{"formula": "Ca6 Se1 Te5", "sg": "C2/m", "case": "(010) surface plane, 13.2 Å thick layer", "xc": "DFT (r2SCAN)", "specific surface energy [J m⁻²]": 0.7}